compound & symmetry & case & functional & remark & result \\
\hline
La2Al2Ge & #63 & - & MACE-MPA-0 (machine-learned potential) & - & formation energy from the elements -0.66 eV/atom \\
Ti5Ir3 & #229 & - & PET-OMat-S (machine-learned potential) & - & formation energy from the elements -0.76 eV/atom \\
cubic BaVO3 & - & under uniaxial strain of +1.5% in the [111] direction & PBEsol & doubtful & highest spin magnetic moment among all atomic sites 0.274 μ_B \\
C8H9NTe & #2 & - & HSE06+D3 & - & calculated E_gap 2.54 eV \\
YAu2GaAl & #129 & - & r2SCAN & - & a-axis lattice constant 4.277 Å; unit-cell parameter c 10.65 Å; density 9.876 g cm⁻³; nearest-neighbor distance averaged over all atoms 2.664 Å \\
Sb2AsTe & C2/m & +1.5% shear strain between [010] and [100] & LDA & - & mean density of states in a window of roughly ±0.4 eV centred on EF 0.578 states/eV per atom \\
chromium ditelluride & #12 & uud spin arrangement & LDA & doubtful & ΔE relative to the FM-initialised state 40.84 meV per Cr atom \\
Rb4AuH3 & Fmmm & - & LDA & doubtful: it includes the strain energy of another functional's geometry & formation energy from the elements -0.24 eV/atom \\
CaCoNiSn2 & I-4m2 & - & r2SCAN & without LO-TO splitting & highest optical phonon frequency at Γ 241 cm^-1 \\
antifluorite beryllium carbide & - & - & LDA (VWN) & - & calculated Eg (direct) 4.036 eV \\
BaSrSn4 & P2/m & - & BEEF-vdW & - & calculated E_gap 0.00 eV \\
CoNiSi2 & #31 & - & r2SCAN & - & mean density of states in a window of roughly ±0.4 eV centred on EF 0.383 states/eV per atom \\
BiTeCl & - & sheet & PBEsol & doubtful & electron affinity 4.10 eV \\
Ta5Al & #65 & under uniaxial strain of +0.75% in the [010] direction & EAM (force field) & doubtful: it relaxed to a cell whose proportions differ from the given one's by over 8% & E(ε) − E(0) 0.524 meV atom⁻¹; applied uniaxial stress (σ > 0 for tension) 1.245 GPa \\
ScAl2Ga2N5 & I-4m2 & - & MACE-MPA-0+D3(BJ) (machine-learned potential) & - & formation energy from the elements -1.16 eV/atom \\
Dy2CuGa & #123 & under uniaxial strain of -0.75% in the [001] direction & HSE06 & not the ground state & mean density of states in a window of roughly ±0.2 eV centred on EF 0.565 states/eV per atom; spin polarisation near the Fermi level 19.19 %; highest spin magnetic moment among all atomic sites 5.111 μ_B; E(ε) − E(0) 0.257 meV atom⁻¹; applied uniaxial stress (σ > 0 for tension) -0.520 GPa \\
FeCo4Pt & #216 & in the NbCo4Pt lattice & r2SCAN & - & second-order elastic constant C44 65.14 GPa; highest spin magnetic moment among all atomic sites 3.205 μ_B; VRH Poisson's ratio 0.337; longitudinal acoustic velocity (polycrystalline average) 4.798 km s⁻¹; S-wave velocity of the polycrystalline material 2.381 km s⁻¹; θD from the mean sound velocity 342.1 K \\
BaMg2Hg3O6 & #12 & - & MACE-MPA-0 (machine-learned potential) & - & formation energy from the elements -1.62 eV/atom \\
MnW3Co8 & #115 & - & PBEsol+DMFT & - & largest paramagnetic-state d-shell local moment at long times 3.321 μ_B; maximum instantaneous local moment of a d shell 3.546 μ_B \\
CaZrO3 & R-3c & - & PBEsol & - & lowest zone-center optical phonon frequency (negative if imaginary) -139.0 cm^-1 \\
ZrOs2Sn & Fm-3m & - & LDA & - & calculated Eg (direct) 0.389 eV \\
AgZn5 & #65 & (001)-plane biaxial strain: +1.2% & PET-OMat-S (machine-learned potential) & - & cell volume per atom 15.4 A^3/atom \\
ordered Mg0.5Cd0.5S0.5Te0.25Se0.25 & #123 & - & r2SCAN & - & cell volume per atom 22.1 A^3/atom \\
Mg4Be3S6Se & R3m & - & PET-OMat-S (machine-learned potential) & - & formation energy from the elements -1.15 eV/atom \\